First-principles data

crystal & case & method & remark & result \\
\hline
Ru (0001), bare & reaction Hf(NMe2)4 → C8H23HfN4* + H* (by C-H scission; Hf(NMe2)4 = tetrakis(dimethylamido)hafnium) at a full inhibitor layer of 1,2,4-triazole (bound by triazole → C2H3N3*; 3.8 per nm²), 1.57 nm² periodic slab, gas held at 10 Pa & transition-state theory on optB88-vdW//r2SCAN+rVV10 & not checked against measurements; with estimated vibrations & Arrhenius activation energy of the reaction from the adsorbed state at 250 °C 0.45 eV; log10(k/s⁻¹) from the adsorbed state at 250 °C 4.3; log10 of the backward rate constant (s⁻¹) at 250 °C 10.9; log10 of the reaction probability per surface collision at 250 °C -5.9 \\
amorphous SiO2 & reaction Si-O + CH3OH → Si-OCH3 + H-O of one molecule with one Si-O bond, at one 1.61 Å bond picked as typical, with the attacked Si bonded to 4 O, and the leaving O to 2 Si at an angle of 158° to the bond, in the product & r2SCAN+rVV10 & a learned potential made the glass & Bader charge on the attacked Si atom 3.25 e; Bader charge of the leaving oxygen -1.46 e; net Bader charge on the reacting molecule's O -1.39 e; QTAIM charge of the transferred H atom 0.66 e \\
an O vacancy holding two H in amorphous InGaZnO4 & mean over sites & DD-PBE0 & a learned potential made the glass; not checked against measurements & reaction energy per H atom for vacancy filling by H₂ gas (negative if favourable), vacancy charge 0 empty and 0 filled, EF at the conduction band minimum 0.16 eV; reaction energy per H atom for vacancy filling by H₂ gas (negative if favourable), vacancy charge +2 empty and 0 filled, EF at the conduction band minimum -0.35 eV \\
aqueous cleavage of the Ti-N bond of Ti(OOH)(OH)2-NHTi(OH)3 (a cluster model of titanium nitride in peroxide) by H3PO4 & 3 additional explicit H₂O, etchant at 1 mol L⁻¹, path starting with binding of the new group at the metal center & ωB97M-V/C-PCM//B3LYP-D4 & this method missed its lab check; the change with temperature is unreliable; the metal has fewer neighbors than in many solids, so may react far more easily than its film; the metal may hold too few waters; ωB97M-V's barriers on metals are below measured ones; forms with a further bridge, which can be much lower, were left out & per-bond log10 TST rate (rate in s⁻¹) for 1 M etchant at T = 80 °C 4.0; per-bond log10 TST rate (rate in s⁻¹) for 1 M etchant at T = 160 °C 3.6 \\